We ran HSE06 hybrid DFT on Se on As's site next to a vacancy of Ga in zinc-blende GaAs [F-43m] (charge -1, spin 1/2, about Cs symmetry, nucleus: As with 4 Ga at 2.45 to 2.49 Å, 4.17 Å from the atom with the most spin, mean of 2 alike) (remark: probably depends on the cell's size) and found that its quadrupole coupling eQVzz/h of ⁷⁵As is 15.4 MHz, its field-gradient asymmetry η is 0.69, its net spin on the atom (in its Voronoi cell) is 0.041 electrons, its net s spin on the atom (in its PAW sphere) is 0.001 electrons and its net p spin on the atom (in its PAW sphere) is 0.024 electrons.